* BaTi4(PO4)6 [R-3]: r2SCAN (remark: without LO-TO splitting) highest phonon wavenumber at q = 0 (without LO–TO splitting) 1218 cm^-1
* HfNiSi [Pnma]: r2SCAN (remark: without LO-TO splitting) highest phonon wavenumber at q = 0 (without LO–TO splitting) 405 cm^-1
* Cs$_3$HSe$_2$O$_8$ phase III: r2SCAN (remark: has imaginary modes; without LO-TO splitting) highest phonon wavenumber at q = 0 (without LO–TO splitting) 1554 cm^-1
* SrWON$_2$ [Pca2$_1$]: r2SCAN (remark: without LO-TO splitting) highest phonon wavenumber at q = 0 (without LO–TO splitting) 1039 cm^-1
* BiPS$_4$ [Ibca]: r2SCAN+rVV10 (remark: has imaginary modes; without LO-TO splitting) highest phonon wavenumber at q = 0 (without LO–TO splitting) 576 cm^-1
* ThRhSb [F$\bar{4}$3m]: r2SCAN+rVV10 (remark: without LO-TO splitting) highest phonon wavenumber at q = 0 (without LO–TO splitting) 152 cm^-1
* SrMgIn$_3$ [I$\bar{4}$m2]: r2SCAN (remark: without LO-TO splitting) highest phonon wavenumber at q = 0 (without LO–TO splitting) 203 cm^-1
* Rb2Al2Sb2O7 [P-3m1]: r2SCAN (remark: without LO-TO splitting) highest phonon wavenumber at q = 0 (without LO–TO splitting) 1009 cm^-1